First-principles data

1. Ti<sub>3</sub>IrRh<sub>2</sub> in P4/mmm, #123, (110) slab, 8.2 Å film: HISS (remark: doubtful: it includes the strain energy of another functional's geometry) γ<sub>surf</sub> 2.2 J/m2
2. CaVAs<sub>2</sub>O<sub>8</sub> in C2/m, #12, (100) slab, 4.0 Å film: DFT (PBEsol) γ<sub>surf</sub> 1.4 J/m2
3. Mg<sub>6</sub>RhBi<sub>2</sub> in P-62m, #189, (10-10) slab, 14.0 Å film: DFT (r2SCAN) γ<sub>surf</sub> 0.4 J/m2
4. SrMg<sub>4</sub> in I4/m, #87, (110) slab, 20.3 Å film: rev-vdW-DF2 (remark: doubtful: it includes the strain energy of another functional's geometry) γ<sub>surf</sub> 0.6 J/m2
5. LaYCo<sub>2</sub> in Amm2, #38, (010) slab, 6.0 Å film: DFT (PBEsol) γ<sub>surf</sub> 1.4 J/m2
6. L21 ScNi<sub>2</sub>Ga, (110) slab, 8.4 Å film: DFT (r2SCAN) γ<sub>surf</sub> 1.5 J/m2
7. LiLuTe<sub>2</sub> in R-3m, #166, (11-20) slab, 14.7 Å film: hybrid DFT (HSE06) γ<sub>surf</sub> 0.6 J/m2
8. Fe<sub>7</sub>Ni<sub>3</sub> in C2/m, #12, (100) slab, 6.3 Å film: DFT (PBEsol) γ<sub>surf</sub> 2.8 J/m2
9. Mn3Sn in P63/mmc, (10-10) surface, 4.6 Å film: PBEsol+SOC (remark: doubtful) γ<sub>surf</sub> 1.1 J/m2
10. Hf<sub>2</sub>PtAu in P2<sub>1</sub>/m, #11, (010) slab, 8.7 Å film: PET-OMAD-S (machine-learned potential) γ<sub>surf</sub> 1.9 J/m2
11. Cu<sub>2</sub>Ge<sub>3</sub>O<sub>8</sub> in C2/m, #12, (110) slab, 9.7 Å film: hybrid DFT (HSE06) (remark: not the ground state) γ<sub>surf</sub> 1.0 J/m2
12. NpAs2 in P4/nmm, (100) surface, 3.9 Å film: PET-OMat-S (machine-learned potential) γ<sub>surf</sub> 1.0 J/m2
13. ScAuAg in P4/nmm, (100) surface, 7.0 Å film: DFT (PBEsol) γ<sub>surf</sub> 1.7 J/m2
14. CaCuAl in Pnma, #62, (100) slab, 3.5 Å film: GAM (remark: doubtful: it includes the strain energy of another functional's geometry) γ<sub>surf</sub> 1.1 J/m2
15. NiCuF<sub>6</sub> in R-3, #148, (11-20) slab, 9.7 Å film: vdW-DF-cx (remark: doubtful: it includes the strain energy of another functional's geometry) γ<sub>surf</sub> 0.9 J/m2
16. Al6PAs5 in C2, (100) surface, 17.9 Å film: DFT-LDA (remark: doubtful: it includes the strain energy of another functional's geometry) γ<sub>surf</sub> 0.9 J/m2
17. BaPtZn in P6<sub>3</sub>/mmc, #194, (11-20) slab, 6.6 Å film: DFT (r2SCAN) γ<sub>surf</sub> 0.8 J/m2
18. NiAu<sub>2</sub>Sn<sub>4</sub> in C2/m, #12, (001) slab, 11.5 Å film: hybrid DFT (HSE06) (remark: doubtful: it includes the strain energy of another functional's geometry) γ<sub>surf</sub> 0.9 J/m2
19. Nb<sub>5</sub>IrRh<sub>4</sub> in P4/mmm, #123, (110) slab, 8.0 Å film: r2SCAN+D3(BJ)-ATM (remark: doubtful: it includes the strain energy of another functional's geometry) γ<sub>surf</sub> 3.0 J/m2
20. MgZn<sub>2</sub>O<sub>3</sub> in P-3m1, #164, (10-10) slab, 10.4 Å film: hybrid DFT (HSE06) γ<sub>surf</sub> 2.5 J/m2
21. MoSi<sub>2</sub>O<sub>6</sub> in C2/c, #15, (001) slab, 9.7 Å film: vdW-DF-cx (remark: doubtful: it includes the strain energy of another functional's geometry) γ<sub>surf</sub> 1.9 J/m2
22. SrAl<sub>2</sub>Te<sub>4</sub> in I422, #97, (100) slab, 16.4 Å film: DFT (PBEsol) γ<sub>surf</sub> 0.2 J/m2
23. CoAg2Al2 in R3m, (11-20) surface, 8.4 Å film: r2SCAN+rVV10 (remark: doubtful: it includes the strain energy of another functional's geometry) γ<sub>surf</sub> 1.3 J/m2
24. cobalt phosphosulfide in P2<sub>1</sub>/c, #14, (010) slab, 10.7 Å film: DFT (r2SCAN) γ<sub>surf</sub> 1.5 J/m2
25. TiPt5 in Cmmm, (100) surface, 7.7 Å film: AM05 (remark: doubtful: it includes the strain energy of another functional's geometry) γ<sub>surf</sub> 2.6 J/m2
26. AuBi<sub>2</sub>Sb in R-3m, #166, (10-10) slab, 6.2 Å film: DFT (PBEsol) γ<sub>surf</sub> 0.5 J/m2
27. Hf<sub>4</sub>FePt in P4/mcc, #124, (101) slab, 8.3 Å film: DFT (r2SCAN) γ<sub>surf</sub> 2.0 J/m2
28. Pt<sub>3</sub>Pd in P6<sub>3</sub>/mmc, #194, (0001) slab, 9.3 Å film: DFT-LDA (remark: doubtful: it includes the strain energy of another functional's geometry) γ<sub>surf</sub> 1.8 J/m2
29. TiW<sub>3</sub> in Fm-3m, #225, (110) slab, 11.1 Å film: DFT-LDA (remark: doubtful: it includes the strain energy of another functional's geometry) γ<sub>surf</sub> 3.2 J/m2
30. AgTlS in Pnma, (010) surface, 4.3 Å film: MS0 (remark: doubtful: it includes the strain energy of another functional's geometry) γ<sub>surf</sub> 0.2 J/m2
31. Hf4NiSi in P4/mcc, (101) surface, 6.0 Å film: hybrid DFT (HSE06) (remark: doubtful: it includes the strain energy of another functional's geometry) γ<sub>surf</sub> 2.1 J/m2
32. IrAl3 in Cmcm, (001) surface, 16.9 Å film: DFT (PBEsol) γ<sub>surf</sub> 2.0 J/m2